BaFeSi4O10 (P21212) was studied in r2SCAN+U, where its heat of formation equals -3.0 eV atom⁻¹. Within r2SCAN, BaAu$_3$GaS$_4$ (P4/nmm) is found to have an average volume per atom of 26 Å³ per atom.